{"formula": "NbP2Ti(100) slab", "sg": "Imm2", "case": "d_slab = 8.3 Å", "xc": "rev-vdW-DF2", "density of states within about 0.2 eV of the Fermi energy [states/eV per atom]": 0.907}
{"formula": "AlGa4N8ScY2", "sg": "P3m1", "xc": "PBE", "hole effective mass (harmonic mean over directions) [m0]": 1.081}
{"formula": "In3Al2P3As2", "sg": "Cm", "case": "(010) surface, 8.2 Å film", "xc": "PET-OMat-S (machine-learned potential)", "γ_surf [J m⁻²]": 0.6}
{"formula": "Mo4S3Se5", "sg": "P3m1", "case": "nitrogen dopant on a sulfur site (site 1 of 3), site fraction 1/9", "xc": "PBE+D3(BJ)", "substitution energy [eV]": 2.0}
{"formula": "AgCu2Pt", "sg": "Pmm2", "xc": "PBEsol", "bulk elastic modulus [GPa]": 175}
{"formula": "rhombohedral Sb2Te3", "sg": "R-3m", "case": "2D slab, 1L", "xc": "r2SCAN+D4", "cleavage energy [J m⁻²]": 0.3}
{"formula": "In2TeS", "sg": "Pmn21", "case": "(100) surface, 4.2 Å film", "xc": "HSE06", "electron affinity (EA) [eV]": 4.1}
{"formula": "CoGeNiSi(010) slab", "sg": "Pmc21", "case": "d_slab = 11.6 Å", "xc": "r²SCAN", "density of states within about 0.2 eV of the Fermi energy [states/eV per atom]": 0.335}
{"formula": "BiCuOTe(100) slab", "sg": "P4/nmm", "case": "d_slab = 8.0 Å", "xc": "PBE", "electron affinity (EA) [eV]": 3.7}
{"formula": "Ta2O5", "case": "(010) film, about 13 Å thick", "xc": "PBE", "E_vac − E_VBM [eV]": 5.4}
{"formula": "Al2CNZr4", "sg": "P-3m1", "case": "boron dopant on a carbon site, site fraction 1/4", "xc": "PBEsol", "lattice constant a [Å]": 3.278, "lattice constant c [Å]": 14.37, "avg. dopant–NN distance (6 neighbors) [Å]": 2.315, "lattice volume change on a per-atom basis [%]": 0.989}
{"formula": "Al2AsP", "sg": "R3m", "case": "nitrogen dopant on a phosphorus site, site fraction 1/7", "xc": "PBEsol", "lattice constant a [Å]": 3.879, "lattice constant c [Å]": 19.02, "avg. dopant–NN distance (4 neighbors) [Å]": 1.995, "lattice volume change on a per-atom basis [%]": -4.628}
{"formula": "KTl2Li3I3Br3", "sg": "Cm", "xc": "PET-MAD-S 1.6 (machine-learned potential)", "G_Hill [GPa]": 7.88, "Young's modulus (Voigt–Reuss–Hill average) [GPa]": 20.90, "maximum zone-centre vibrational frequency of the computational cell [cm^-1]": 231.3, "TlLiIBr–KLiIBr mixing energy (R3m endmembers as reference) [meV atom⁻¹]": 0.407, "Poisson's ratio (Hill)": 0.325, "speed of sound (longitudinal, polycrystalline) [km s⁻¹]": 2.509}
{"formula": "SnSiGe2", "sg": "R3m", "case": "(11-20) surface, 6.2 Å film, hydrogen-capped", "xc": "PBEsol", "electron affinity (EA) [eV]": 3.4}
{"formula": "Cl2CsI", "sg": "R-3m", "case": "sulfur dopant on an iodine site, site fraction 1/8", "xc": "MS2", "computed maximum bandgap in the neighbourhood of the Fermi energy [eV]": 2.116, "computed energy separation between the highest filled and lowest empty states [eV]": 0.000}
{"formula": "BN", "sg": "Fmm2", "case": "2D slab, 1L", "experimental value": "BN (cubic, F-43m): electron affinity = -0.3 eV", "xc": "r²SCAN", "electron affinity (EA) [eV]": 0.8}